Calculated properties

According to hybrid DFT (HSE06), Ir₂Ca₃B in C2/c has a density of states within about 0.4 eV of the Fermi level of 0.365 states/eV per atom.
According to DFT (r2SCAN), IrSr₂O₃ in Immm has a volume of 15.1 Å³ per atom.
According to MACE-MPA-0 (machine-learned potential), Au at the Al position in titanium aluminum carbide 312 MAX phase (1 in every 8 substituted) has a substitution energy of 0.13 eV.
According to DFT (LDA), the Au₃Ge₂ (010) surface in P-1 (slab thickness = 10.5 Å) has a work function of 4.80 eV.
At the DFT-PBEsol level, Au substituting for Mg in MgC2 in P42/mnm (12.5% Au) (remark: doubtful: the moment doesn't fit the electron count, so bands are partly filled on this k-mesh) shows a computed widest gap near the Fermi level of 1.007 eV and a computed gap between filled and empty levels of 0.000 eV.
According to DFT (r2SCAN), a neutral Nb monovacancy (site 2 of 2) in ordered HfTa₀.₅Nb₁.₅C₃ in P-3m1 (vs. pure elements, 48 atoms/cell) (remark: doubtful) has a defect formation energy of 4.94 eV.
According to rVV10, a two-dimensional crystal of ordered In₀.₂₅Ga₀.₇₅Se in Cm (2 ML) (remark: doubtful) has an ionization potential of 5.70 eV.
At the MACE-MPA-0 (machine-learned potential) level, InPt₂Ba in P6₃/mmc shows a volume of 26.3 Å³ per atom.
At the DFT (r2SCAN) level, a neutral Rh-on-W antisite defect in Rh₄WMg₃ in I4/mmm (32 atoms per supercell) shows a density of states within about 0.4 eV of the Fermi level of 0.429 states/eV per atom.
At the hybrid DFT (HSE06) level, the (001) surface of Ca4Mg in P-421c (11.5 Å film) shows a computed band gap of 0.00 eV.
At the hybrid DFT (HSE06) level, the ZnCoMn₂ (110) surface in P4mm (slab thickness = 8.0 Å) shows a density of states within about 0.2 eV of the Fermi level of 0.257 states/eV per atom, a spin polarisation near the Fermi level of 0.13 % and a largest spin moment on one atom of 4.089 μB.
At the rev-vdW-DF2 level, NbHf₂Se₃Te₃ in P1 shows a computed band gap of 0.00 eV.